Calculated properties

Sn₂C₈P₂O₇ in P3̄ | PET-MAD, harmonic (on a structure that the potential relaxed and DFT didn't) | lowest optical phonon at Γ (negative if imaginary) by a learned potential -101 cm⁻¹ | highest phonon at Γ without the LO shift by a learned potential 1402 cm⁻¹ | lowest phonon among the waves that double the cell (negative if imaginary) by a learned potential -101 cm⁻¹ | most imaginary phonon (negative, or 0 if there is none) by a learned potential -101 cm⁻¹ | top of the phonon spectrum by a learned potential 1432 cm⁻¹
CdCa₂S₃ in P3̄m1 | PET-MAD, harmonic (on a structure that the potential relaxed and DFT didn't) | lowest optical phonon at Γ (negative if imaginary) by a learned potential 86 cm⁻¹ | highest phonon at Γ without the LO shift by a learned potential 330 cm⁻¹ | lowest phonon among the waves that double the cell (negative if imaginary) by a learned potential 50 cm⁻¹ | most imaginary phonon (negative, or 0 if there is none) by a learned potential 0 cm⁻¹ | top of the phonon spectrum by a learned potential 367 cm⁻¹ | mean phonon frequency by a learned potential 183 cm⁻¹
In₂ZnS₄ in Imma, element: Zn | PET-MAD, harmonic (on a structure that the potential relaxed and DFT didn't) | lowest optical phonon at Γ (negative if imaginary) by a learned potential 44 cm⁻¹ | highest phonon at Γ without the LO shift by a learned potential 377 cm⁻¹ | lowest phonon among the waves that double the cell (negative if imaginary) by a learned potential 41 cm⁻¹ | most imaginary phonon (negative, or 0 if there is none) by a learned potential 0 cm⁻¹ | top of the phonon spectrum by a learned potential 381 cm⁻¹ | mean phonon frequency by a learned potential 189 cm⁻¹
hexagonal TiBaSe₃ | a learned potential, harmonic, on a structure that the potential relaxed and DFT didn't | lowest optical phonon at Γ (negative if imaginary) by a learned potential -152 cm⁻¹ | highest phonon at Γ without the LO shift by a learned potential 362 cm⁻¹ | lowest phonon among the waves that double the cell (negative if imaginary) by a learned potential -152 cm⁻¹ | most imaginary phonon (negative, or 0 if there is none) by a learned potential -152 cm⁻¹ | top of the phonon spectrum by a learned potential 362 cm⁻¹
Al₂CaS₄ in I4̄ | PET-MAD, harmonic (on a structure that the potential relaxed and DFT didn't) | lowest optical phonon at Γ (negative if imaginary) by a learned potential 99 cm⁻¹ | highest phonon at Γ without the LO shift by a learned potential 469 cm⁻¹ | lowest phonon among the waves that double the cell (negative if imaginary) by a learned potential -43 cm⁻¹ | most imaginary phonon (negative, or 0 if there is none) by a learned potential -49 cm⁻¹ | top of the phonon spectrum by a learned potential 529 cm⁻¹
Ca₂BN₅ in R3̄m | PET-MAD, harmonic (on a structure that the potential relaxed and DFT didn't) | lowest optical phonon at Γ (negative if imaginary) by a learned potential 45 cm⁻¹ | highest phonon at Γ without the LO shift by a learned potential 2208 cm⁻¹ | lowest phonon among the waves that double the cell (negative if imaginary) by a learned potential 22 cm⁻¹ | most imaginary phonon (negative, or 0 if there is none) by a learned potential 0 cm⁻¹ | top of the phonon spectrum by a learned potential 2252 cm⁻¹ | mean phonon frequency by a learned potential 508 cm⁻¹
MoCuKS₄ in I4̄, element: K | PET-MAD, harmonic (on a structure that the potential relaxed and DFT didn't) | lowest optical phonon at Γ (negative if imaginary) by a learned potential 7 cm⁻¹ | highest phonon at Γ without the LO shift by a learned potential 460 cm⁻¹ | lowest phonon among the waves that double the cell (negative if imaginary) by a learned potential -9 cm⁻¹ | top of the phonon spectrum by a learned potential 476 cm⁻¹
Mg₂BaP₂ in P3̄m1, element: Ba | a learned potential, harmonic, on a structure that the potential relaxed and DFT didn't | lowest optical phonon at Γ (negative if imaginary) by a learned potential 112 cm⁻¹ | highest phonon at Γ without the LO shift by a learned potential 312 cm⁻¹ | lowest phonon among the waves that double the cell (negative if imaginary) by a learned potential 63 cm⁻¹ | most imaginary phonon (negative, or 0 if there is none) by a learned potential 0 cm⁻¹ | top of the phonon spectrum by a learned potential 378 cm⁻¹ | mean phonon frequency by a learned potential 210 cm⁻¹
SnPtY in P6̄2m | PET-MAD, harmonic (on a structure that the potential relaxed and DFT didn't) | lowest optical phonon at Γ (negative if imaginary) by a learned potential 76 cm⁻¹ | highest phonon at Γ without the LO shift by a learned potential 184 cm⁻¹ | lowest phonon among the waves that double the cell (negative if imaginary) by a learned potential 55 cm⁻¹ | most imaginary phonon (negative, or 0 if there is none) by a learned potential 0 cm⁻¹ | top of the phonon spectrum by a learned potential 184 cm⁻¹ | mean phonon frequency by a learned potential 116 cm⁻¹
Ga₄Ti₃ in I4/mmm | PET-MAD, harmonic (on a structure that the potential relaxed and DFT didn't) | lowest optical phonon at Γ (negative if imaginary) by a learned potential 65 cm⁻¹ | highest phonon at Γ without the LO shift by a learned potential 336 cm⁻¹ | lowest phonon among the waves that double the cell (negative if imaginary) by a learned potential 57 cm⁻¹ | most imaginary phonon (negative, or 0 if there is none) by a learned potential 0 cm⁻¹ | top of the phonon spectrum by a learned potential 336 cm⁻¹ | mean phonon frequency by a learned potential 180 cm⁻¹
NaAlSiS4 in I-4 | PET-MAD, harmonic (on a structure that the potential relaxed and DFT didn't) | lowest optical phonon at Γ (negative if imaginary) by a learned potential 88 cm⁻¹ | highest phonon at Γ without the LO shift by a learned potential 525 cm⁻¹ | lowest phonon among the waves that double the cell (negative if imaginary) by a learned potential -21 cm⁻¹ | most imaginary phonon (negative, or 0 if there is none) by a learned potential -21 cm⁻¹ | top of the phonon spectrum by a learned potential 576 cm⁻¹
KAuBr4 in P21/c | a learned potential, harmonic, on a structure that the potential relaxed and DFT didn't | lowest optical phonon at Γ (negative if imaginary) by a learned potential 27 cm⁻¹ | highest phonon at Γ without the LO shift by a learned potential 265 cm⁻¹ | lowest phonon among the waves that double the cell (negative if imaginary) by a learned potential 15 cm⁻¹ | most imaginary phonon (negative, or 0 if there is none) by a learned potential 0 cm⁻¹ | top of the phonon spectrum by a learned potential 269 cm⁻¹ | mean phonon frequency by a learned potential 109 cm⁻¹